Computed values

formula & space group & case & theory & remark & result & experiment \\
\hline
Ga$_3$Al$_3$AsP$_5$ & P1 & shear strain of +3% between the [100] and [001] directions & DFT (PBE) & - & mean distance to the closest neighbouring atom 2.381 angstrom; shortest P–X distance (X in the first shell) 2.366 angstrom; longest P bond length in the first coordination shell 2.418 angstrom & - \\
Sc$_3$InN$_4$ & C2/m & C2/m atomic arrangement with 46% mixed pairs & DFT (r2SCAN) & - & configurational energy relative to the ordered C2/m structure containing 42% unlike pairs 7.106 meV atom⁻¹ & - \\
CsYV$_2$O$_6$ & P4/mmm & - & DFT (PBE) & - & formation enthalpy -2.42 eV/atom & - \\
MnI2 & - & sheet & hybrid DFT (HSE06) & not the ground state & ionisation energy 6.28 eV & - \\
Zn$_2$SSe & P$\bar{4}$m2 & (110) in-plane biaxial strain of +2.4% & revPBE+D3 & - & softest optical mode frequency at q = 0 (negative if unstable) 35.97 1/cm & - \\
MgGeZn2O4 & Ima2 & - & DFT (PBEsol) & - & average volume per atom 13.4 Å³ per atom & - \\
Ta$_2$Br & C2/m & - & DFT (r2SCAN) & - & D(E) averaged from about 0.2 eV below to about 0.2 eV above E$_F$ 0.725 states/eV per atom; ⟨v$_F$⟩ 3.909 10⁵ m/s & - \\
Hf$_3$NbC$_4$ & Pm$\bar{3}$m & at 8 GPa & PET-MAD-S 1.6 (machine-learned potential) & - & average volume per atom 11.7 Å³ per atom & - \\
Cs$_2$FI & R$\bar{3}$m & - & DFT (PBE) & - & G$_{VRH}$ 4.27 GPa; VRH Young's modulus 11.46 GPa; c$_{11}$ 15.03 GPa; c$_{12}$ 11.01 GPa; c$_{13}$ 9.08 GPa & - \\
zinc(II) chloride (ZnCl$_2$) & Pnnm & - & DFT (PBEsol) & - & volumetric mass density 3.717 g cm⁻³; mean distance to the closest neighbouring atom 2.389 angstrom; a 5.694 angstrom; b-axis length 6.067 angstrom; cell parameter along the c axis 3.525 angstrom; average distance from the Zn site to its 6 nearest neighbors 2.455 angstrom & ZnCl2 (phase not stated): density 2.91 g/cm³ \\
Zr$_2$IrAuSn$_2$ & R3m & - & DFT (PBE) & - & calculated energy gap 1.25 eV & - \\
kyawthuite (bismuth antimonate) & - & shear strain of +3.6% between the [010] and [001] directions & SCAN & - & CBM effective mass 0.67 m_0 & - \\